{"formula": "Sr2PdAgN", "sg": "P4/mmm", "xc": "r2SCAN", "reflectance at 450 nm [%]": 44, "reflectance at 550 nm [%]": 42, "reflectance at 633 nm [%]": 40, "reflectance at 650 nm [%]": 40}
{"formula": "TiNbAl", "sg": "Pnma", "xc": "r2SCAN", "reflectance at 450 nm [%]": 56, "reflectance at 550 nm [%]": 57, "reflectance at 633 nm [%]": 57, "reflectance at 650 nm [%]": 57}
{"formula": "NdVGe3", "sg": "P6_3/mmc", "xc": "r2SCAN", "reflectance at 450 nm [%]": 55, "reflectance at 550 nm [%]": 57, "reflectance at 633 nm [%]": 56, "reflectance at 650 nm [%]": 55}
{"formula": "Ca3Si5", "sg": "Fdd2", "xc": "r2SCAN", "reflectance at 450 nm [%]": 42, "reflectance at 550 nm [%]": 43, "reflectance at 633 nm [%]": 44, "reflectance at 650 nm [%]": 44}
{"formula": "MnFe2", "sg": "Cmcm", "xc": "r2SCAN", "reflectance at 450 nm [%]": 53, "reflectance at 550 nm [%]": 53, "reflectance at 633 nm [%]": 54, "reflectance at 650 nm [%]": 54}
{"formula": "ordered Ga0.625Al0.375", "sg": "C2/m", "xc": "r2SCAN", "reflectance at 450 nm [%]": 94, "reflectance at 550 nm [%]": 94, "reflectance at 633 nm [%]": 94, "reflectance at 650 nm [%]": 94}
{"formula": "LaNi12B6", "sg": "Cmc2_1", "xc": "r2SCAN", "reflectance at 450 nm [%]": 48, "reflectance at 550 nm [%]": 53, "reflectance at 633 nm [%]": 57, "reflectance at 650 nm [%]": 57}
{"formula": "TiTaMoGa", "sg": "P4mm", "xc": "r2SCAN", "reflectance at 450 nm [%]": 58, "reflectance at 550 nm [%]": 55, "reflectance at 633 nm [%]": 56, "reflectance at 650 nm [%]": 56}
{"formula": "LaAlSi", "sg": "I41md", "xc": "r2SCAN", "reflectance at 450 nm [%]": 44, "reflectance at 550 nm [%]": 45, "reflectance at 633 nm [%]": 51, "reflectance at 650 nm [%]": 53}
{"formula": "EuCd(OH)2Cl2", "sg": "P3m1", "xc": "r2SCAN", "reflectance at 450 nm [%]": 7, "reflectance at 550 nm [%]": 12, "reflectance at 633 nm [%]": 11, "reflectance at 650 nm [%]": 10}
{"formula": "SrBi2Sb", "sg": "P4/mmm", "xc": "r2SCAN+rVV10", "reflectance at 450 nm [%]": 73, "reflectance at 550 nm [%]": 76, "reflectance at 633 nm [%]": 79, "reflectance at 650 nm [%]": 79}
{"formula": "La5Ga2Sn5", "sg": "C2/m", "xc": "r2SCAN", "reflectance at 450 nm [%]": 48, "reflectance at 550 nm [%]": 50, "reflectance at 633 nm [%]": 52, "reflectance at 650 nm [%]": 52}